First-principles data

crystal	symmetry	system	functional	wavenumber of the lowest-lying optical phonon at the Brillouin zone centre (negative if imaginary) [cm-1]
InScCu4	F-43m	-	GGA-PBEsol	104.6
Ba2GeO4	I4/mmm	-	r²SCAN	104.2
CsKNaSb	P-3m1	-	GGA-PBEsol	35.97
HfCu2	P6/mmm	-	GGA-PBEsol	115.6
YScPd2	Fm-3m	on the lattice of YScCu2	HSE	71.11
Nb4Mo3Pt	Pmmm	+4.5% biaxial strain in the (001) plane	HSEsol	71.82
ordered InSe0.5S0.5	R3m	-	GGA-PBEsol	56.62
BaAg2SnS4	I222	-3.6% uniaxial strain along [010]	GGA-PBEsol	44.36